Calculated properties

Formula & System & Theory & Remark & Substitution energy (Ag taken from solid Ag, Si returned to solid Si) [eV] & Segregation energy (from the like site 4.6 Å deep, negative if this site is favored) [eV] \\
\hline
one Ag atom replacing an Si atom in the topmost plane of the C54-TiSi$_2$(131) surface terminated by both Si and Ti & axes a < b < c & BEEF-vdW on rescaled rev-vdW-DF2 geometries & the same calculation in rev-vdW-DF2 missed its lab check on pure metals & 0.94 & -1.54 \\